DFT results

Calculations on Na3Bi3ZrS8 in R-3m with HSE06 yield a calculated bandgap of 2.6 eV.

Calculations on HfTa3C2 in P-3m1 with HSE06 yield a bulk modulus of 241 GPa.

With r²SCAN, we obtain for Fe substituting for Mo in beta-MoB2 in R-3m (1 in 8) an a of 2.996 Å, a c-axis length of 20.73 Å, an average distance from the impurity site to the 10 nearest atoms of 2.308 Å and a change in cell volume per atom of -1.824 %.

Calculations on O-site N (next to 6 Ba) in Ba3NiO5 in I4/mcm (1 in 20) with r2SCAN+rVV10 yield an electronic density of states near the Fermi level (within about 0.4 eV) of 0.384 states/eV per atom, a spin polarisation in the vicinity of the Fermi level of -50.35 %, a total magnetic moment per cell of 12.97 Bohr magnetons and a maximum spin magnetic moment on a single atom of 1.957 Bohr magnetons.